[GGA-PBEsol] Pb5Sb(10-10) surface [R32], 6.9 Å thick: work function = 3.67 eV
[GGA-PBEsol] B2 TiZn(110) surface [Pm-3m], 6.6 Å thick: work function = 4.42 eV
[r²SCAN] W3Mo [R-3m], (0001) surface, 4.6 Å film: work function = 3.98 eV
[r2SCAN+rVV10] PdNiGaAs [Pmn21], (010) surface, 16.9 Å film: work function = 4.98 eV
[GGA-PBE] RuNiAl3(110) surface [I4mm], 6.5 Å thick: work function = 4.79 eV
[r²SCAN] CaAl2Si2 [P-3m1], (11-20) surface, 6.2 Å film: work function = 4.20 eV
[DFT-LDA] MgHf2N3I(110) surface [P4/mmm], 11.2 Å thick: work function = 4.92 eV
[revPBE] Ta2Co(101) surface [I4/mcm], 3.9 Å thick: work function = 3.55 eV